With B3LYP-D4/C-PCM with no outer waters, we obtain for [Ga(S2O3)(H2O)5]+ in water (octahedral, singlet, ligand bound by 1 S; ligand, in any protonation state: thiosulfate) a maximum harmonic vibrational wavenumber of 3793 1/cm.
Calculations on an In atom (bonded to 5 O and 1 H; to 6 O without the defect; 1.89 Å from the defect) at an O vacancy holding one H (charge -1; as H on metal; the missing O was bonded to 1 In, 1 Ga and 2 Zn; nearest metals Zn at 1.4 Å, Ga at 1.6 Å, Zn at 2.3 Å, In at 2.4 Å and Ga at 3.4 Å) in a-In–Ga–Zn–O with cation ratio In:Ga:Zn = 1:3:2 with r2SCAN meta-GGA (remark: such values missed their lab check, which had only other elements; a learned potential made the glass; it may ionize in a larger cell; metals trap two of the electrons, and in HSE06 such forms are almost never as stable as charge +1) yield a QCC C_Q for In-115 of -159 MHz and an asymmetry parameter η of the electric field gradient tensor of 0.47.